Calculated properties

Crystal & Symmetry & System & Method & Result & observed \\
\hline
A-type yttrium sesquioxide & - & +2.4% biaxial strain parallel to (0001), zero out-of-plane strain & r2SCAN & low-frequency dielectric constant 24.0 & unstrained Y2O3 (Ia-3): static permittivity = 15 (approximate value) \\
In2ZrY & Fm-3m & - & SevenNet-l3i5 (machine-learned potential) & E_f -0.38 eV atom⁻¹ & - \\
Ca2Ta2O7 & Fd-3m & -3% uniaxial strain along [111] & PBEsol & low-frequency dielectric constant 79.1 & unstrained Ca2Ta2O7 (monoclinic weberite polytype): static permittivity = 22.6 (ceramic, microwave frequency, corrected for porosity) \\
SnPb3Se4 & R-3m & (0001) plane strained biaxially by -3% & r2SCAN & E_strain 12.88 meV per atom; mean in-plane normal stress in the tension-positive convention -2.431 GPa & - \\